Calculations on Ir(CH2CHCH2)(CO)3* dissociation into Ir(CH2CHCH2)(CO)2* and CO* on Ir(111) with 3.1 preadsorbed CH2CHCH2 per nm² (A = 1.61 nm²) with harmonic transition-state theory on optB88-vdW//rev-vdW-DF2 (remark: the same calculation in rev-vdW-DF2 missed its lab check on clean surfaces' barriers; may be too fast, as any rise to the separated fragments isn't counted) yield a log10 of the reaction probability per collision from the gas (300 °C, if the layer doesn't block it) of 0.0.
With harmonic transition-state theory on optB88-vdW//rev-vdW-DF2, we obtain for the reaction Ru(PhEt)(chd)* → Ru(PhEt)* + chd* on Ru(10-15) precovered with 5.9 CO per nm² (1.69 nm² cell, PhEt: ethylbenzene, chd: 1,3-cyclohexadiene) (remark: the same calculation in rev-vdW-DF2 missed its lab check on clean surfaces' barriers; the barrier may be far too high, as the path may not begin at the reactant's lowest pose; the barrier may be far too high, as the top wasn't joined to the reactant; no saddle, as the path falls straight to the products; may be too fast, as any rise to the separated fragments isn't counted) a log10 of the reaction probability per collision from the gas (300 °C, if the layer doesn't block it) of 0.0.